monoclinic TaVMo2B4 in #6 | r²SCAN | magnetization M: 0.00 μB per atom
trigonal SiAsH in #156 | r²SCAN | formation energy per atom: -0.05 eV atom⁻¹
tetragonal Ta4Rh9Pt7 in #123 | GGA-PBEsol | bulk modulus B0: 292 GPa
Ti8CrB18 in P6/mmm | r²SCAN (remark: the magnetic order is undecided) | magnetization M: 0.06 μB per atom
tetragonal CdBe4Te5 in #82 | DD-RSH-CAM with spin-orbit coupling | calculated Eg^dir − Eg (DD-RSH-CAM): 0.68 eV
N3SO2F in Cc, (041) surface | r2SCAN+rVV10 | surface energy: 0.14 J m⁻²
NASICON NTP | HSE | calculated minimum direct band gap: 4.32 eV
monoclinic La3BiO3 in #12 | HSE06 with spin-orbit coupling | calculated band gap Eg: 0.89 eV
orthorhombic LaGaO3 in Pnma, element: O, temperature: 1200, vacancies: 2 | PET-MAD corrected by r2SCAN+U, by classical dynamics | log10 of the O tracer diffusion coefficient (or its upper bound) at 1200 K with 2% O vacancies, from MD with a DFT-corrected potential: -6.18 cm²/s | log σ_ion (or upper bound) for O at T = 1200 K and 2% O-site vacancy concentration: -0.57 log₁₀ of S/cm | activation energy for O diffusion with 2% O vacancies from MD with a DFT-corrected potential: 0.48 eV
cubic Rh4Zr3Te4 in #215 | r2SCAN+rVV10 | magnetization M: 0.00 μB per atom
triclinic Ag4Hg3Sn2Se9 in #1 | HSE | calculated minimum direct band gap: 1.00 eV
Pa3SbN4 in R-3m | r²SCAN | atomic volume: 17.2 Å³/atom
Sr3Al2N4 in Pnna | HSE | calculated minimum direct band gap: 3.12 eV | calculated Eg^SOC: 3.06 eV
orthorhombic NiAg2Zn5 in #38 | DFT-LDA | magnetization M: 0.00 μB per atom
rhombohedral Ni3Ge2 in #166 | r²SCAN | rigidity modulus: 74 GPa | Young's modulus E: 192 GPa
Ni2Ge in C2/m | r²SCAN | atomic volume: 11.8 Å³/atom